Task: estimate the harmonic transition-state theory on optB88-vdW//rev-vdW-DF2 result for the elementary step BH₃(ad) → BH₂(ad) + H(ad) on acac-modified Ru(0001) (ligand density 2.5 nm⁻²) (1.59 nm² cell, acac: acetylacetonate) (remark: the same calculation in rev-vdW-DF2 missed its lab check on clean surfaces' barriers).
Answer: log10(k_1/s⁻¹), forward step, T = 200 °C 11.0, log10(k_1/s⁻¹), forward step, T = 300 °C 11.5, log10(k_1/s⁻¹), forward step, T = 400 °C 11.8 and log₁₀(k_−1/s⁻¹), reverse step, per site with θ = 1 for each reacting adsorbate, T = 300 °C 13.1

Task: estimate the harmonic transition-state theory on r²SCAN+rVV10//rev-vdW-DF2 result for the reaction Rh(CH3CH(CH2)CH3)F2* → Rh(CH3CH(CH2)CH3)F* + F* on Al/Rh-terminated RhAl(110) (remark: the same calculation in rev-vdW-DF2 missed its lab check on barriers; further bonds break past the saddle).
Answer: log10(k_1/s⁻¹), forward step, T = 200 °C 5.8, log10(k_1/s⁻¹), forward step, T = 300 °C 7.1, log10(k_1/s⁻¹), forward step, T = 400 °C 8.0 and log₁₀(k_−1/s⁻¹), reverse step, per site with θ = 1 for each reacting adsorbate, T = 300 °C 4.2

Q: What does harmonic transition-state theory on optB88-vdW//rev-vdW-DF2 give for the conversion of adsorbed WCl₅ and adsorbed boron into adsorbed WCl₄ and adsorbed BCl on W(110) (remark: the same calculation in rev-vdW-DF2 missed its lab check on barriers; the barrier may be far too high, as the path may not begin at the reactant's lowest pose; only an estimate, as no saddle converged)?
A: The log10 k_fwd (s⁻¹ per site, unit coverages) at 200 °C is 6.5, the log10 k_fwd (s⁻¹ per site, unit coverages) at 300 °C is 7.4, the log10 k_fwd (s⁻¹ per site, unit coverages) at 400 °C is 8.1 and the log₁₀(k_−1/s⁻¹), reverse step, per site with θ = 1 for each reacting adsorbate, T = 300 °C is 3.9.

Task: estimate the harmonic transition-state theory on rev-vdW-DF2 result for Ti(NH₃)Br₄* → Ti(NH₃)Br₃* + Br* on N/Ti-terminated TiN(100) (remark: this method missed its lab check on barriers).
Answer: log10(k_1/s⁻¹), forward step, T = 200 °C 4.5, log10(k_1/s⁻¹), forward step, T = 300 °C 5.9 and log10(k_1/s⁻¹), forward step, T = 400 °C 6.9

Q: What does harmonic transition-state theory on optB88-vdW//rev-vdW-DF2 give for the reaction CuCl* + H* → Cu* + HCl* on Al-terminated θ-CuAl2(001) (remark: the same calculation in rev-vdW-DF2 missed its lab check on barriers; a lower minimum lies just before the saddle)?
A: The log10 k_fwd (s⁻¹ per site, unit coverages) at 200 °C is -4.6, the log10 k_fwd (s⁻¹ per site, unit coverages) at 300 °C is -1.4 and the log10 k_fwd (s⁻¹ per site, unit coverages) at 400 °C is 0.8.

Task: estimate the harmonic transition-state theory on rev-vdW-DF2 result for the dissociation of adsorbed Al(CH₃)₂F into adsorbed Al(CH₃)F and CH₃ on the Al-terminated Al₃Ti(110) surface (remark: this method missed its lab check on barriers).
Answer: log10(k_1/s⁻¹), forward step, T = 200 °C 11.7, log10(k_1/s⁻¹), forward step, T = 300 °C 11.8, log10(k_1/s⁻¹), forward step, T = 400 °C 11.8, log₁₀(k_−1/s⁻¹), reverse step, per site with θ = 1 for each reacting adsorbate, T = 300 °C 11.0 and log10 of the probability of reaction per surface impingement from the gas at 300 °C 0.0

Q: What does harmonic transition-state theory on RPBE//rev-vdW-DF2 give for cyclo[CCH(O)CH₂CH₂CCHCH₂CH₂]* + * → cyclo[CCH(O)CH₂CH₂CCHCH₂CH]* + H* over Rh(211)?
A: The log10(k_1/s⁻¹), forward step, T = 200 °C is 11.0, the log10(k_1/s⁻¹), forward step, T = 300 °C is 11.4, the log10(k_1/s⁻¹), forward step, T = 400 °C is 11.7 and the log₁₀(k_−1/s⁻¹), reverse step, per site with θ = 1 for each reacting adsorbate, T = 300 °C is 6.1.

Q: What does harmonic transition-state theory on RPBE//rev-vdW-DF2 give for the reaction cyclo[C(CH2CH3)CH2CHCHCHCH]* → PhEt* + H* on Mo(111) (PhEt: ethylbenzene)?
A: The log10(k_1/s⁻¹), forward step, T = 200 °C is 9.0, the log10(k_1/s⁻¹), forward step, T = 300 °C is 9.7, the log10(k_1/s⁻¹), forward step, T = 400 °C is 10.2 and the log₁₀(k_−1/s⁻¹), reverse step, per site with θ = 1 for each reacting adsorbate, T = 300 °C is 5.4.

Q: What does harmonic transition-state theory on r²SCAN+rVV10//rev-vdW-DF2 give for AlClI* → AlCl* + I* on Al/Sc-terminated Al₃Sc(111) (remark: the same calculation in rev-vdW-DF2 missed its lab check on barriers)?
A: The log10(k_1/s⁻¹), forward step, T = 200 °C is 12.2, the log10(k_1/s⁻¹), forward step, T = 300 °C is 12.3, the log10(k_1/s⁻¹), forward step, T = 400 °C is 12.3 and the log₁₀(k_−1/s⁻¹), reverse step, per site with θ = 1 for each reacting adsorbate, T = 300 °C is 9.4.

Task: estimate the harmonic transition-state theory on optB88-vdW//rev-vdW-DF2 result for the reaction Si(CH3)2(N(C(CH3)(NCH3))(CH3))* → Si(CH3)(N(C(CH3)(NCH3))(CH3))* + CH3* on Ir(111) (remark: the same calculation in rev-vdW-DF2 missed its lab check on barriers; only an estimate, as no saddle converged).
Answer: log10(k_1/s⁻¹), forward step, T = 200 °C 6.7, log10(k_1/s⁻¹), forward step, T = 300 °C 7.7, log10(k_1/s⁻¹), forward step, T = 400 °C 8.4 and log₁₀(k_−1/s⁻¹), reverse step, per site with θ = 1 for each reacting adsorbate, T = 300 °C 3.1

Q: What does harmonic transition-state theory on RPBE//rev-vdW-DF2 give for the reaction Al(iPr-amd)I* → AlI* + iPr-amd* on Al/Co-terminated CoAl(110) (iPr-amd: N,N'-diisopropylacetamidinate) (remark: a bond is so stretched that an adsorbate may be little more than its pieces; the program warned about an electronic state; the barrier may be far too high, as the path may not begin at the reactant's lowest pose)?
A: The log10(k_1/s⁻¹), forward step, T = 200 °C is -12.9, the log10(k_1/s⁻¹), forward step, T = 300 °C is -8.8 and the log10(k_1/s⁻¹), forward step, T = 400 °C is -5.9.

Task: estimate the harmonic transition-state theory on r²SCAN+rVV10//rev-vdW-DF2 result for OSiO(ads) → SiO(ads) + O(ads) on Si-terminated C54-phase TiSi₂(111) (remark: the same calculation in rev-vdW-DF2 missed its lab check on barriers; the surface itself rearranges).
Answer: log10(k_1/s⁻¹), forward step, T = 200 °C 6.4, log10(k_1/s⁻¹), forward step, T = 300 °C 7.5 and log10(k_1/s⁻¹), forward step, T = 400 °C 8.3

Task: estimate the harmonic transition-state theory on rev-vdW-DF2 result for the reaction Si2Cl6* → SiCl2SiCl3* + Cl* on Si-terminated CoSi2(111) precovered with 2.0 Co(Cp) per nm² (1.49 nm² surface supercell) (remark: this method missed its lab check on clean surfaces' barriers; the barrier may be too low, as DFT didn't follow the whole path).
Answer: log10(k_1/s⁻¹), forward step, T = 200 °C 5.1, log10(k_1/s⁻¹), forward step, T = 300 °C 6.6, log10(k_1/s⁻¹), forward step, T = 400 °C 7.6, log₁₀(k_−1/s⁻¹), reverse step, per site with θ = 1 for each reacting adsorbate, T = 300 °C -6.7 and log10 of the reactive sticking coefficient at 300 °C, neglecting site blocking by the layer -5.3

Q: What does harmonic transition-state theory on rev-vdW-DF2 give for the reaction SiI₂OH* → SiI₂* + OH* on Ru/Si-terminated CsCl-type RuSi(110) (remark: this method missed its lab check on barriers)?
A: The log10(k_1/s⁻¹), forward step, T = 200 °C is -0.7, the log10(k_1/s⁻¹), forward step, T = 300 °C is 1.6, the log10(k_1/s⁻¹), forward step, T = 400 °C is 3.2 and the log₁₀(k_−1/s⁻¹), reverse step, per site with θ = 1 for each reacting adsorbate, T = 300 °C is 11.3.

Task: estimate the harmonic transition-state theory on optB88-vdW//rev-vdW-DF2 result for the splitting of surface-bound MoOBr₃ into surface-bound MoOBr₂ and one bromine adatom on the molybdenum/silicon-terminated (110) face of tetragonal MoSi₂ (remark: the same calculation in rev-vdW-DF2 missed its lab check on barriers).
Answer: log10(k_1/s⁻¹), forward step, T = 200 °C 10.3, log10(k_1/s⁻¹), forward step, T = 300 °C 10.7, log10(k_1/s⁻¹), forward step, T = 400 °C 11.0 and log₁₀(k_−1/s⁻¹), reverse step, per site with θ = 1 for each reacting adsorbate, T = 300 °C 10.9

Task: estimate the harmonic transition-state theory on r²SCAN+rVV10//rev-vdW-DF2 result for the reaction SiH3I* → SiH2I* + H* on Si/Ti-terminated Ti5Si3(0001) (remark: the same calculation in rev-vdW-DF2 missed its lab check on barriers; run without spin, with rev-vdW-DF2's change with spin added; the program warned about an electronic state; an adsorbate has partly split; the barrier may be too low, as DFT didn't follow the whole path; it probably has a faster way to split).
Answer: log10(k_1/s⁻¹), forward step, T = 200 °C 9.7, log10(k_1/s⁻¹), forward step, T = 300 °C 10.3 and log10(k_1/s⁻¹), forward step, T = 400 °C 10.8

Task: estimate the harmonic transition-state theory on RPBE//rev-vdW-DF2 result for the reaction C2H4* → 2 CH2* on Si-terminated Mo3Si(110).
Answer: log10(k_1/s⁻¹), forward step, T = 200 °C 2.5, log10(k_1/s⁻¹), forward step, T = 300 °C 4.3, log10(k_1/s⁻¹), forward step, T = 400 °C 5.6, log₁₀(k_−1/s⁻¹), reverse step, per site with θ = 1 for each reacting adsorbate, T = 300 °C 6.3 and log10 of the probability of reaction per surface impingement from the gas at 300 °C -11.5

Q: What does harmonic transition-state theory on optB88-vdW//rev-vdW-DF2 give for the reaction CH3C(CH)(CH3)NH2* → CH3C(C)(CH3)NH2* + H* on Ni(111) (remark: the same calculation in rev-vdW-DF2 missed its lab check on barriers)?
A: The log10(k_1/s⁻¹), forward step, T = 200 °C is 9.8, the log10(k_1/s⁻¹), forward step, T = 300 °C is 10.4, the log10(k_1/s⁻¹), forward step, T = 400 °C is 10.8 and the log₁₀(k_−1/s⁻¹), reverse step, per site with θ = 1 for each reacting adsorbate, T = 300 °C is 7.7.

Q: What does harmonic transition-state theory on optB88-vdW//rev-vdW-DF2 give for the dissociation step *CH₂NH → *CH₂ + *NH on the (110) facet of NiAl terminated by both Al and Ni (remark: the same calculation in rev-vdW-DF2 missed its lab check on barriers)?
A: The log10(k_1/s⁻¹), forward step, T = 200 °C is 3.7, the log10(k_1/s⁻¹), forward step, T = 300 °C is 5.4, the log10(k_1/s⁻¹), forward step, T = 400 °C is 6.7, the log₁₀(k_−1/s⁻¹), reverse step, per site with θ = 1 for each reacting adsorbate, T = 300 °C is 3.4 and the log10 of the probability of reaction per surface impingement from the gas at 300 °C is -2.3.

Task: estimate the harmonic transition-state theory on optB88-vdW//rev-vdW-DF2 result for the reaction TaNCl2* + H* → TaNCl* + HCl* on N-terminated ε-TaN(10-11) (remark: the same calculation in rev-vdW-DF2 missed its lab check on barriers; only an estimate, as no saddle converged; a reactant or product has no intact minimum).
Answer: log10 k_fwd (s⁻¹ per site, unit coverages) at 200 °C -31.3, log10 k_fwd (s⁻¹ per site, unit coverages) at 300 °C -23.6 and log10 k_fwd (s⁻¹ per site, unit coverages) at 400 °C -18.1

Task: estimate the harmonic transition-state theory on RPBE//rev-vdW-DF2 result for the formation of adsorbed EtCp and SiCl₂ from adsorbed cyclo[C(CH₂CH₃)(SiCl₂)CHCHCHCH] on silicon-terminated IrSi(011) (axis convention b < a < c).
Answer: log10(k_1/s⁻¹), forward step, T = 200 °C 4.5, log10(k_1/s⁻¹), forward step, T = 300 °C 6.1, log10(k_1/s⁻¹), forward step, T = 400 °C 7.2 and log₁₀(k_−1/s⁻¹), reverse step, per site with θ = 1 for each reacting adsorbate, T = 300 °C 1.7

Q: What does harmonic transition-state theory on RPBE//rev-vdW-DF2 give for the reaction Al(C2H5)* + H* → Al* + C2H6* on Al-terminated Al3Ta(110) (remark: a lower minimum lies just before the saddle)?
A: The log10 k_fwd (s⁻¹ per site, unit coverages) at 200 °C is -1.0, the log10 k_fwd (s⁻¹ per site, unit coverages) at 300 °C is 1.4 and the log10 k_fwd (s⁻¹ per site, unit coverages) at 400 °C is 3.2.

Task: estimate the harmonic transition-state theory on optB88-vdW//rev-vdW-DF2 result for the reaction Ru(chd)(CO)2* → Ru(chd)(CO)* + CO* on Al-terminated RuAl(100) (chd: 1,3-cyclohexadiene) (remark: the same calculation in rev-vdW-DF2 missed its lab check on barriers).
Answer: log10(k_1/s⁻¹), forward step, T = 200 °C -2.6, log10(k_1/s⁻¹), forward step, T = 300 °C 0.0, log10(k_1/s⁻¹), forward step, T = 400 °C 1.9 and log₁₀(k_−1/s⁻¹), reverse step, per site with θ = 1 for each reacting adsorbate, T = 300 °C 3.6

Q: What does harmonic transition-state theory on optB88-vdW//rev-vdW-DF2 give for the elementary step C₂H₅* + * → CH₃CH* + H* on NbSi₂(101̄2) with Si termination (remark: the same calculation in rev-vdW-DF2 missed its lab check on barriers)?
A: The log10(k_1/s⁻¹), forward step, T = 200 °C is 4.8, the log10(k_1/s⁻¹), forward step, T = 300 °C is 6.2, the log10(k_1/s⁻¹), forward step, T = 400 °C is 7.2 and the log₁₀(k_−1/s⁻¹), reverse step, per site with θ = 1 for each reacting adsorbate, T = 300 °C is 6.8.

Task: estimate the harmonic transition-state theory on rev-vdW-DF2 result for dissociation of adsorbed AlH₂Cl into adsorbed AlH₂ and an adsorbed Cl atom on Al-terminated γ-TiAl(110) (remark: this method missed its lab check on barriers; a bond is so stretched that an adsorbate may be little more than its pieces).
Answer: log10(k_1/s⁻¹), forward step, T = 200 °C 7.1, log10(k_1/s⁻¹), forward step, T = 300 °C 8.1 and log10(k_1/s⁻¹), forward step, T = 400 °C 8.8

Q: What does harmonic transition-state theory on rev-vdW-DF2 give for the reaction CHNH2* → NH2* + CH* on Si-terminated ZrSi2(021) (axes c < a < b) (remark: this method missed its lab check on barriers)?
A: The log10(k_1/s⁻¹), forward step, T = 200 °C is -0.1, the log10(k_1/s⁻¹), forward step, T = 300 °C is 2.2, the log10(k_1/s⁻¹), forward step, T = 400 °C is 3.9 and the log₁₀(k_−1/s⁻¹), reverse step, per site with θ = 1 for each reacting adsorbate, T = 300 °C is -11.2.